formula, symmetry, method, mean distance from Pb to its 10 nearest neighbours [Å], mean distance from Sr to its 10 nearest neighbours [Å]
SrPb2B3P3O15, C2, DFT-HSE06, 2.750, 2.738